Computed values

With PBEsol, we obtain for ordered Hf₀.₂₅Ti₀.₇₅Se₂ (Cm, No. 8) a Se-site bond length averaged over the 3 nearest neighbours of 2.555 Å.

With LDA, we obtain for silver selenide (AgSe) (C2/c, No. 15) a Se-site bond length averaged over the 3 nearest neighbours of 2.561 Å.

With PBE+D3(BJ), we obtain for BiTaSe4 (P2/m) a Se-site bond length averaged over the 3 nearest neighbours of 2.743 Å.

With PBE+D3(BJ), we obtain for tungsten molybdenum rhenium selenide (W₂MoReSe₈) (Pm, No. 6) a Se-site bond length averaged over the 3 nearest neighbours of 2.557 Å.